Calculated properties

Formula  System  Theory  Remark  Outward kinetic energy of the emitted hydrogen atom far from the surface, estimated for a recoil of 4.932 eV [eV]  Outward kinetic energy of the emitted hydrogen atom far from the surface, estimated for a recoil of 6.222 eV [eV]  Outward kinetic energy of the emitted hydrogen atom far from the surface, estimated for a recoil of 8.103 eV [eV]
Si(111), with one H on each top Si atom  recoil ejection of H from the surface, kick 50° from the outward normal at a random open azimuth to the H atom, which has 1 H-Si bond to the surface and is outermost, 1.15 nm² cell at 0 K  r²SCAN molecular dynamics  not checked against measurements  0.08  0.53  1.24